DFT results

Compound, Symmetry, Case, Method, ΔEf [eV/atom], experiment
orthorhombic SnAgSc, "Ima2, no. 46", -, r²SCAN+rVV10, -0.51, -
Fe2Co3Al, P-3m1, -, DFT-r2SCAN, -0.34, -
Ca7Zn24GeO32, P1, -, MS2, -1.68, -
monoclinic Sc6BiS3, "P21/m, no. 11", -, DFT-r2SCAN, -1.39, -
hexagonal ZrMgN2, "P63/mmc, no. 194", -, DFT-r2SCAN, -1.42, -
hexagonal Ti3CdN2, "P63/mmc, no. 194", -, DFT (LDA), -1.55, -
SrZn2O3, Immm, -, DFT-r2SCAN, -2.06, -
orthorhombic Bi2Sr3O, "Cmcm, no. 63", -, DFT-r2SCAN, -1.64, -
monoclinic Be2ZnS3, "Cc, no. 9", -, DFT-r2SCAN, -1.12, -
hexagonal Zr3AsTe3, "P63/m, no. 176", -, DFT-PBEsol, -1.03, -
monoclinic Au3Pd8, "C2/m, no. 12", -, DFT-r2SCAN, -0.05, -
tetragonal PtSmSi, "I41md, no. 109", -, DFT-r2SCAN, -1.26, -
Ba2TiS4, Pnma, -, DFT-r2SCAN, -2.13, -
rhombohedral Co8VY3, "R3m, no. 160", -, DFT-r2SCAN, -0.06, -
triclinic Pb16O15S, "P1, no. 1", treated as non-magnetic, HSE06+D3, -0.99, -
orthorhombic Ga2Hf3Sb, "Pbcm, no. 57", -, DFT-r2SCAN, -0.62, -
AlB2-type yttrium diboride, -, -, r²SCAN+rVV10, -0.65, -
orthorhombic Ir5Y2B4, "Fmmm, no. 69", -, DFT-PBEsol, -0.76, -
Li2NiSnO4, I-4m2, -, DFT-r2SCAN, -1.83, -
rhombohedral Ir3Co2, "R-3m, no. 166", -, DFT-r2SCAN, 0.04, -
tetragonal SnPb4Te5, "I4/mmm, no. 139", -, r²SCAN+rVV10, -0.45, -
α-gallium orthophosphate, -, -, DFT-r2SCAN, -2.30, formation enthalpy = -1413 kJ/mol (trigonal)
orthorhombic LiScC2N4, "Pbcn, no. 60", -, r²SCAN+rVV10, -0.89, -
monoclinic ScBiS2, "P21/m, no. 11", -, r²SCAN+rVV10, -1.43, -
orthorhombic Ta3C, "Cmmm, no. 65", -, DFT-r2SCAN, -0.37, -
orthorhombic CoCu2DyBa2O7, "Pmmm, no. 47", -, DFT-r2SCAN, -2.16, -
orthorhombic Bi2Tl4Cs, "Pnnm, no. 58", -, r²SCAN+rVV10, -0.16, -
Mg32GeC15, Im-3m, -, r²SCANh, 0.17, -
ErRhP, Pnma, -, DFT-r2SCAN, -1.39, -
orthorhombic Lu2CaO4, "Pnma, no. 62", -, DFT-r2SCAN, -3.65, -
cubic titanium, "Pm-3n, no. 223", treated as non-magnetic, DFT-r2SCAN, 0.24, -
tetragonal Be16Ge15SbAs32, "P-4, no. 81", -, r²SCANh, -0.23, -